Compound & Space group & System & Functional & d_min(Be–N) at the defect [angstrom] \\
\hline
wurtzite gallium nitride & No. 186 & beryllium interstitial defect next to cadmium incorporated on the gallium sublattice, q = +1, point group C1, approximately Cs & PBEsol at r²SCAN's lattice & 1.617 \\